At the r2SCAN+U level, La3MoO6 [R-3] shows a m<sub>e</sub>* of 2.90 mₑ. According to r2SCAN, Ga<sub>2</sub>Ca<sub>3</sub>P<sub>4</sub> [C2/c, #15] has a K/μ of 1.64, a speed of sound (longitudinal) of 5.88 km/s, a v<sub>t</sub> of 3.41 km/s, a Debye velocity of 3.79 km/s, a characteristic Debye temperature Θ of 401 K and a κ<sub>min</sub> of 0.89 W m⁻¹ K⁻¹. According to r2SCAN, CrSc<sub>3</sub>B<sub>7</sub> [Cmcm, #63] has a formation energy per atom of -0.81 eV atom⁻¹. According to r2SCAN, Rh4ZnB3 [Pmmm] has an unscreened Drude plasma frequency ħω_p of 4.81 eV, a minimum unscreened ħω_p over polarizations of 3.61 eV, a lowest plasmon energy of 13.38 eV, a solar absorptance of an opaque sample of 45 %, a T<sub>vis</sub> of a 10 nm film of 31 % and a width of the hyperbolic region of 0.00 eV. At the r2SCAN+rVV10 level, YLa<sub>3</sub>Se<sub>6</sub> [R-3, #148] shows a hull distance of 79 meV atom⁻¹, a cohesive energy of 5.57 eV atom⁻¹ and a calculated density of 5.03 g/cm3. According to HSE06, Fr2MnBr5 [I4mm] has a largest absolute integrated magnetization in any Mn atomic sphere of 3.95 μ_B. At the r2SCAN+rVV10 level, C12H13N3O6 [P21] shows a mean atoms-in-molecules (AIM) basin volume for C of 8.8 Å³, a mean atoms-in-molecules (AIM) basin volume for H of 5.0 Å³, a mean atoms-in-molecules (AIM) basin volume for O of 15.2 Å³ and a mean atoms-in-molecules (AIM) basin volume for N of 10.5 Å³. At the r2SCAN+rVV10 level, AuS [C2/m] shows a formation energy per atom of -0.08 eV atom⁻¹.